LDA gives Ga2Al2P3As (space group Amm2) (-1.2% axial strain in the [010] direction) a cell volume per atom of 20.3 A^3/atom.

PBE gives Ir2Pt2AlAs (space group P4mm) a cell volume per atom of 15.9 A^3/atom.

PBE gives LiPb2O6I (space group Fm-3m) (biaxially strained by +3% in the (111) plane) a cell volume per atom of 13.7 A^3/atom.

r2SCAN predicts that MoSiC2 (space group P3m1) has a cell volume per atom of 11.6 A^3/atom.

PET-MAD-S 1.6 (machine-learned potential) predicts that IrPd2NiGe2 (space group P-4m2) (-0.8% axial strain in the [001] direction) has a cell volume per atom of 14.5 A^3/atom.

PET-OMat-S (machine-learned potential) gives Ta2Nb2AsP3 (space group C2) (+1% uniaxial strain along [100]) a cell volume per atom of 16.5 A^3/atom.

PET-OMat-S (machine-learned potential) gives CaTi2S4 (space group P2/m) a cell volume per atom of 20.2 A^3/atom.

PBEsol predicts that AgSn (space group Pm-3m) has a cell volume per atom of 21.3 A^3/atom.

SevenNet-0 (machine-learned potential) predicts that BaPbHf2O6 (space group Amm2) has a cell volume per atom of 14.7 A^3/atom.

PBE predicts that AuGaSeTe (space group P3m1) (2 GPa) has a cell volume per atom of 27.8 A^3/atom.

PBE+D3 gives ordered In0.5Ga0.5S (space group P-6m2) (-1.5% axial strain in the [0001] direction) a cell volume per atom of 24.2 A^3/atom.

LDA predicts that Ba2ZrSnO6 (space group Fm-3m) has a cell volume per atom of 14.1 A^3/atom.